Task: estimate the LAK ΔSCF on r²SCAN geometries result for a Ti atom (bonded to 1 O at 2.01 Å and 5 N at 2.05 to 2.14 Å; bonded to the added O; in the electrode's outer plane) at interstitial O (1.9 Å into the amorphous HfO2 from the electrode's outer plane) in a stack of non-crystalline HfO₂ confined between the (001) faces of two TiN electrodes (remark: atoms' shifts narrowly missed their lab check; one small model of the interface; the stack has a lower, rebuilt form; includes a wider rearrangement of the stack; atoms move off their sites).
Answer: ΔBE (Ti 2p, same atom, with defect minus without) 0.14 eV

Task: estimate the PBEsol ΔSCF on r²SCAN geometries result for a defect pair of a Ti dopant on a Si site and a Be dopant on a Si site (Ti_Si–Be_Si) in 4H-SiC (4H polytype, charge -2, on the Si site with 4 C at 1.89 to 1.90 Å and the Si site with 4 C at 1.88 to 1.89 Å, atom: Ti with 4 C at 1.93 to 2.09 Å, part of the defect) (remark: such values missed their lab check, which had only other elements).
Answer: Ti 2p core-level binding energy shift relative to substitutional Ti on the Si site in charge state 0 -1.05 eV